DFT results

Task: estimate the r2SCAN+rVV10 result for neutral v_Hf in tetragonal Mg3HfPd4 (No. 123) (32-atom cell).
Answer: density of states within about 0.4 eV of the Fermi level 0.426 states/eV per atom

Q: What does DFT (r2SCAN) give for a (0001)-oriented surface of hexagonal CsMo3S3 (No. 176) (8.8 Å film)?
A: The mean distance to the nearest neighbour is 2.602 Å, the distance between the film's outermost nuclei is 6.683 Å and the shortest distance between two atoms is 2.434 Å.

Task: estimate the r2SCAN+D3(BJ)+SOC result for cubic MgHfPtZn (No. 216) (remark: doubtful: it includes the strain energy of another functional's geometry).
Answer: energy of formation -0.68 eV per atom

Task: estimate the r2SCAN+D3(BJ) result for Lu_Hf in trigonal HfVS4 (No. 164) (1 in 6).
Answer: lattice constant a 3.486 Å, lattice constant c 22.56 Å, mean distance from the doped site to its 6 nearest neighbours 2.584 Å and change in volume per atom -0.253 %